First-principles data

| Crystal | Space group | System | Method | Density of states within about 0.4 eV of the Fermi energy [states/eV per atom] |
|---|---|---|---|---|
| Pt2Si | I4/mmm | Ga substituting for Pt, 12.5% Ga | r2SCAN | 0.361 |
| Sr2Pd5P2 | P4/mmm | neutral B interstitial, 36-atom cell | SG4 | 0.336 |
| Sr2Au3Ga4Sb | C222 | - | MS-PBEl | 0.373 |
| trigonal NaSr2Ta3O9 | P-3m1, trigonal | neutral oxygen vacancy (5-fold site), 30-atom simulation cell | EV93 | 0.274 |